First-principles data

PET-OMAD-S (machine-learned potential) predicts that Cu replacing Zn (Cu_Zn) in orthorhombic ordered Cd0.5Zn0.5Se0.5Te0.5 (space group Pmn21, no. 31) (site fraction 1/8) has a substitution energy of 1.1 eV.